r2SCAN+rVV10 predicts that NbAlI8 [Cmcm] has a formation energy from the elements of -0.61 eV/atom.

r2SCAN+rVV10 gives Al5LiTe4 [I-4] a formation energy from the elements of -0.38 eV/atom.

r2SCAN+rVV10 predicts that AlGaN2 [P3m1] has a formation energy from the elements of -1.19 eV/atom.

r2SCAN meta-GGA predicts that SnPt2Ba [Pmmn] has a formation energy from the elements of -0.82 eV/atom.

r2SCAN meta-GGA gives CoNi8Cu6 [P-3m1] a formation energy from the elements of 0.01 eV/atom.

HSE06 hybrid DFT gives strontium sulfate [P2_12_12_1] a formation energy from the elements of -2.28 eV/atom. In experiments on SrSO4 (celestite, Pnma), the formation enthalpy is -2.496 eV/atom (298 K).

r2SCAN+rVV10 gives SrGeOSe2 [P2_12_12_1] a formation energy from the elements of -1.61 eV/atom.

HSE06 hybrid DFT gives PtMg6O8 [Cmcm] a formation energy from the elements of -2.35 eV/atom.

r2SCAN+rVV10 gives Ba9Sb2Te6 [P-31m] a formation energy from the elements of -1.81 eV/atom.

r2SCAN meta-GGA gives Ir8Ni15B6 [Fm-3m] a formation energy from the elements of -0.12 eV/atom.

r2SCAN meta-GGA predicts that Ga2TiMgB3 [P-3m1] has a formation energy from the elements of -0.47 eV/atom.

r2SCAN+rVV10 predicts that Zn3Li3Rb3TeS5 [Imm2] has a formation energy from the elements of -1.26 eV/atom.

r2SCAN meta-GGA predicts that HfCaN2 [Fd-3m] has a formation energy from the elements of -1.80 eV/atom.

rev-vdW-DF2 predicts that Pd2SiSe4 [I4/m] has a formation energy from the elements of -0.36 eV/atom.

HSE06 hybrid DFT predicts that TaZnMgN3 [Cc] has a formation energy from the elements of -0.85 eV/atom.

r2SCAN+rVV10 gives Cd3Ca5O8 [R-3m] a formation energy from the elements of -2.55 eV/atom.

HSE06 hybrid DFT gives iron(III) oxide [C2/m] a formation energy from the elements of -1.69 eV/atom. As measured, Fe2O3 (hematite, R-3c) has a formation enthalpy of -196.5 kcal/mol, or -1.704 eV/atom (298 K).

r2SCAN+rVV10 gives GdSb18As5S36 [P1] a formation energy from the elements of -0.36 eV/atom.

r2SCAN meta-GGA predicts that AlCo3Si5 [Imm2] has a formation energy from the elements of -0.38 eV/atom.

r2SCAN+rVV10 gives Ru8PdZn7Sb8 [Fm-3m] a formation energy from the elements of -0.24 eV/atom.

r2SCAN meta-GGA predicts that Tm3Ni6Si2 [Im-3m] has a formation energy from the elements of -0.70 eV/atom.

HSE06 hybrid DFT predicts that Gd2Ge2O7 [C2/m] has a formation energy from the elements of -2.65 eV/atom.

r2SCAN meta-GGA predicts that Au3Pt2 [R-3m] has a formation energy from the elements of 0.03 eV/atom.

r2SCAN+rVV10 gives RhLi4H4F [I4/m] a formation energy from the elements of -0.84 eV/atom.